Simulation summary

MgTi3C [Pm-3m, no. 221] by DFT (LDA) => enthalpy of formation -0.4 eV/atom
Ta5Ru [C2/m], +1.5% uniaxial strain along [010] by PET-OMat-S (machine-learned potential) (remark: without LO-TO splitting) => highest optical phonon frequency at Γ 194 cm⁻¹
MgK2GeTe4 [I-42m, no. 121] by PET-OMAD-S (machine-learned potential) => volume per atom 32 Å3/atom
NaCl-type HfC by DFT (r2SCAN) => VRH Poisson's ratio 0.188, polycrystalline longitudinal sound velocity 6.390 km/s, vt (polycrystal) 3.960 km/s, θD from elastic constants 561.0 K [observed: Poisson's ratio 0.18 (298 K), Debye temperature 553 K (from elastic constants, per gram-atom basis, average or preferred value)]